ωB97X-D3(BJ) gives gaseous SiFI2⁺ (singlet, cation of: fluorodiiodosilyl radical) a stockholder (Hirshfeld) charge on Si of 0.54 e, a stockholder (Hirshfeld) charge on F of -0.11 e and a Hirshfeld (stockholder) charge of each I atom of 0.29 e. transition-state theory on r²SCAN+rVV10 gives the reaction C4H10O3P* → C4H9* + HO3P* at a full inhibitor layer of butylphosphonic acid (bound by BuPO3H2 → PC4H10O3* + ½ H2; 5.9 per nm²) on Mo (110), bare (simulation cell cross-section 1.54 nm²) (remark: this method missed its lab check on layers' densities and losses; a lower path may exist; a structure isn't fully relaxed; other bonds change too; with estimated vibrations) a log10(A/s⁻¹) for the forward reaction at 250 °C of 13.4 and a log10 of the forward reaction rate constant in s⁻¹, T = 250 °C of -41.0. r²SCAN+rVV10 gives the etch step (*O)3Si(OH) + H2O(g) + H2O(g) → (*O)2Si(OH)2 + *OH + H2O(g) (H2O breaking the Si-O back bond, with a second H2O as the proton's relay) on amorphous SiO2 surface bearing 4.1 OH per square nanometer (initial coordination shell of the reacting Si: 4 O at 1.60, 1.63, 1.64 and 1.64 Å, scissile bond 1.64 Å, supercell area 1.45 nm²) (remark: not checked against measurements; one patch of a glass that a learned potential made; one site of one small amorphous model; the surface is metastable, as it has a lower form) an energy of co-adsorption of both molecules prior to reaction (exothermic negative) of -1.44 eV, a ΔE (separated reactants → separated products) of -0.61 eV, a ΔEr for the most favorable site identified (isolated reactants → isolated products) of -1.29 eV and a reaction energy ΔEr (free reactants to adsorbed products, desorption excluded) of -1.02 eV. HSE06-D3(BJ)//r²SCAN+rVV10 gives the reaction O-H* + O-Ta(NMe2)4* → (O)2Ta(NMe2)3* + HNMe2 (later ligand exchange; following O-H* + Ta(NMe2)5 → O-Ta(NMe2)4* + HNMe2; the grafted Ta is bonded to two O of the surface) on amorphous InGaZnO4 with 6.9 OH per nm² (1.16 nm² cell) (remark: not checked against measurements; one patch of a glass that a learned potential made) a ΔE_rxn (separated products) of 1.48 eV, a reaction energy ΔE before by-product desorption, products adsorbed of 0.69 eV and an energy of desorption of the gaseous product of 0.80 eV. HISS predicts that C at an interstitial site in baddeleyite-type HfO2 (spin state with total moment 0 μB for defect charge 0 and 1 μB for defect charge -1, metastable form of the defect at charge -1) (remark: a lower electronic state was found; one charge is never the lowest (negative U); the host also self-traps holes; such values missed their lab check) has a 0 K emission peak width (FWHM) for capture of a VBM hole by the -1 charge state of 0.62 eV. PBE0-D3(BJ)//ωB97X-D3(BJ) gives the gas-phase dissociative ionization e⁻ + AlPhCl2 → AlPhCl⁺ + Cl + 2 e⁻ (remark: not checked against measurements) a minimum energy thermochemically required for the reaction at 0 K of 11.86 eV. r²SCAN on r²SCAN+rVV10 geometries gives an unsupported 6-cation-layer (001) slab cleaved from ferroelectric o-Hf0.5Zr0.5O2 (Pca21) (polar axis c, Hf and Zr in alternate planes, 1×2 cell, with 2 × (OH⁻ added on the positive face and H⁺ added on the negative face), doped with 1 La for Hf and 1 interstitial H per 53 Å² cell, dopants in the middle layers) (remark: not checked against measurements; includes a lasting rearrangement of the host) an energy to dissolve hexagonal La2O3 along with H2O in the host and precipitate monoclinic HfO2 of 0.084 eV per La. rev-vdW-DF2 predicts that Re on W's site beside a vacancy of Se in free-standing monolayer 2H-WSe2 has a stable defect charge q (EF = midgap) of 0.00 e. r²SCAN on r²SCAN+rVV10 geometries predicts that the reaction Si-C + NH3 → Si-NH2 + H-C of one molecule with one Si-C bond in non-crystalline SiCN hydrogenated to 21 at.% H (cell formula Si46N32C26H28) (at one 1.91 Å Si–C linkage selected for a low-energy final state, target Si bonded to 2 N and 2 C, leaving C to 1 H and 3 Si, with Si–C–X angles of 84°, 114° and 122°) (remark: the same calculation in r2SCAN+rVV10 missed its lab check on reaction energies; the glass is a bond-switching model; this glass's gap and easiest reactions may be those of defects) has an overall reaction energy from the free gas molecule and guest-free glass to the product (negative if downhill) of -0.80 eV. r²SCAN+rVV10 on rescaled r²SCAN geometries predicts that I at an interstitial site in W in Im-3m, #229 (lowest-energy site, I coordinated by 9 W, host W pushed off lattice sites, relative to I2 gas) (remark: not checked against measurements; the small cell strains the interstitial, raising its energy) has an E_sol (no ZPE) of 14.67 eV and a dissolution energy with r2SCAN zero-point correction of 14.71 eV. HSE06 hybrid DFT gives V_N near the Si4O5N2/Si(001) interface (0.1 Å from interface 2 in a-Si4O5N2, coordinated by 3 Si) (remark: one site in one model; a metastable level; the defect moves or rebonds away from this site; this method missed its lab check) a Fermi energy relative to the Si VBM at which charge states +1 and 0 are equally stable of 1.06 eV, a trap depth below the Si conduction band, +1/0 transition of 0.07 eV, a trap energy ET − EV for the +1/0 transition, with respect to the a-Si4O5N2 valence band of 3.28 eV and a (+1/0) charge transition level below the CBM of amorphous Si4O5N2 of 2.73 eV. r²SCAN+rVV10 predicts that an antiparallel PtS2 homobilayer switching from AbC AcB to AbC BaC stacking by interlayer sliding (vertical pressure Pz = 4 GPa, site labels in bottom-up order, uppercase anions) (remark: not checked against measurements) has a second-order 2D elastic constant C11 of a single sheet of 96.4 N/m and a second-order 2D elastic constant C12 of a single sheet of 26.7 N/m. PBE0-D3(BJ) predicts that the gas-phase reaction SbH2(OMe) → SbH2 + OMe (remark: not checked against measurements) has a reaction enthalpy for bond cleavage at 298 K of 251.8 kJ/mol and a ΔrS(298 K, 1 bar) of 159 J/(mol K). RPBE//r²SCAN+rVV10 gives the etch step (*Si)SiCl3 + Cl(g) → *Si• + SiCl4(g) (Cl• breaking the last Si-Si back bond; once the site has reacted with 2 Cl2) on Si0.5Ge0.5(100)-(2×1), with one Cl on each dimer atom (1.22 nm^2 surface supercell) (remark: not checked against measurements; includes the strain of a crowded layer; one random arrangement of the alloy; other bonds change too) a ΔE_des of the gaseous product of -0.19 eV. RPBE//rev-vdW-DF2 predicts that the reaction Ru(dmpd)2(g) + 3 CH3CH(CH3)OH(g) → Ru(s) + 3 CH3C(CH3)O(g) + 7 C2H4(g) (dmpd: 2,4-dimethylpentadienyl) (remark: this method missed its lab check, putting depositions too far uphill) has an E_elec(products) − E_elec(reactants) of 2.51 eV, a Gibbs reaction energy at 200 °C, all gases at 1 bar each of -3.22 eV, a Gibbs reaction energy at 300 °C, all gases at 1 bar each of -4.28 eV and a Gibbs reaction energy at 400 °C, all gases at 1 bar each of -5.33 eV. r²SCAN ΔSCF on r²SCAN+rVV10 geometries gives a C atom (in C4H12N, which has no bond to the surface; bonded to 2 H, N and C) of reacted BuNH2 (turned into C4H12N (with H from the slab, with no bond to the surface)) on O-terminated TiN(111) (1 ML of O on the sites of the next N layer, with H on one third of the O atoms) (adsorbed at an areal density of 1.08/nm²) (remark: its lab check passed, but had no case like this; an idealized termination; other products may be lower; a charge-transfer final state, so the main line may lie higher) a C 1s BE (vs. EF, one-point calibration to experiment) of 288.14 eV.